Ti<sub>2</sub>Ta<sub>2</sub>S<sub>5</sub>Se<sub>3</sub> (space group Pm)
functional: PBE+D3(BJ)
formation energy from the elements: -1.08 eV atom⁻¹

MnMg<sub>4</sub>O<sub>5</sub> (space group R-3m), ε_[0001] = +1.6%, uniaxial
functional: GGA-PBE
highest spin moment of any atom: 4.436 Bohr magnetons
energy relative to the unstrained structure: 2.208 meV/atom
longitudinal stress in uniaxial tension (+) or compression (−): 4.704 GPa

rock-salt ZnO (space group Fm-3m), -2% biaxial strain in the (111) plane
functional: GW (G₀W₀@LDA)
calculated VBM–CBM gap: 2.42 eV
experiment: unstrained ZnO (P63mc): band gap = 3.3 eV (298 K)

HfF<sub>2</sub>I<sub>2</sub> (space group Cmmm), ε_[100] = +0.8%, uniaxial
functional: PBE+D3(BJ)
average volume per atom: 31.1 Å³ per atom